Computed values

| compound | theory | remark | energy of formation from CH4(g), H2O(g), SiH4(g) and H2(g) [eV] |
|---|---|---|---|
| SiOC(CH3)(CHC(CH3)(O)) on Ru(10-11) | RPBE//rev-vdW-DF2 | the same calculation in rev-vdW-DF2 missed its lab check | 4.38 |